Simulation summary

We ran DFT-r2SCAN on Tb2Mo3Si4 in P21/c and found that its Tb 5d partial density of states at the Fermi level per eV per Tb atom is 0.22, its Mo 4d partial density of states at the Fermi level per eV per Mo atom is 0.71 and its Si 3p partial density of states at the Fermi level per eV per Si atom is 0.076.
We ran DFT-r2SCAN on Sc4NiSi8 in Pmm2 and found that its elastic constant C44 is 78.0 GPa, its elastic constant C55 is 87.5 GPa and its elastic constant C66 is 92.8 GPa.
When TlGdSiS4 in P21 is calculated with r2SCAN+rVV10, the Si-site Vzz is -1.17 ×10²¹ V/m² and the Si-site field-gradient asymmetry parameter is 0.51.
We ran DFT-r2SCAN on Sc4Sn2N in I4/mmm and found that its magnetic moment is 0.1 μB per atom.
When Cu2GeTeS2 in Imm2 is calculated with DFT-r2SCAN, the S quadrupolar coupling constant CQ (absolute value) is 22.1 MHz and the maximum sulfur nuclear quadrupole resonance (NQR) frequency is 11.1 MHz.
We ran DFT-HSE06 on K2Na3OsO6 in C2/m and found that its largest absolute integrated magnetization in any Os atomic sphere is 0.42 μ_B.
We ran r2SCAN+rVV10 on K6ZnBi5 in Pmmn and found that its nearest-neighbour Zn–Bi distance is 2.65 Å, its dNN(Bi–Bi) is 2.97 Å and its nearest-neighbour K–Bi distance is 3.56 Å.
We ran r2SCAN+rVV10 on C4H7ONICl in P-1 and found that its G is 5.7 GPa, its Young's modulus (Y) is 14.9 GPa, its Poisson's ratio is 0.30, its ρ_calc is 2.35 g/cm^3, its bulk modulus is 11.1 GPa and its universal anisotropy factor AU is 2.1.